We ran r²SCAN+rVV10 on S at the coincidence interface between Ru(0001) and bilayer graphene (1 solute per 0.82 nm², 13:16 surface-cell coincidence, twist 13.9°, graphene strain -1% and -1%) (remark: not checked against measurements; an idealized interface, with no sites tried inside the graphene) and found that its free-surface segregation energy from a substitutional site in bulk Ru (negative if bound) (solute on the graphene fracture surface) is 0.67 eV.